{"formula": "YAuO2", "sg": "#194", "xc": "M08-SO", "calculated minimum direct band gap [eV]": 5.967}